## monoclinic HfO2 [P21/c], Al on Hf's site next to S on O's site, charge 0, spin 1/2, on the O site with 3 Hf at a mean 2.08 Å, about C1 symmetry, nucleus: Hf with 6 O at 2.04 to 2.24 Å and 1 S at 2.71 Å, 2.71 Å from the atom with the most spin
hybrid DFT (HSE06) results
remark: this charge is never the stable one
local spin population from Voronoi analysis: 0.060 electrons
net s-electron spin within the atom's projector augmented-wave sphere: 0.001 electrons
p-orbital spin population in the atom's PAW sphere: 0.004 electrons
d contribution to the site's PAW-sphere spin magnetisation: 0.030 electrons